Simulation summary

Q: What does optB88-vdW give for tetragonal Ag2AuTlTiTe4 (space group P-42m) (remark: without LO-TO splitting)?
A: The highest-frequency Γ mode without LO–TO splitting is 251 cm-1.

Task: estimate the DD-r2SCANH result for hexagonal Gd2O3 (space group P-3m1).
Answer: largest local magnetic moment (spin contribution) 6.936 μ_B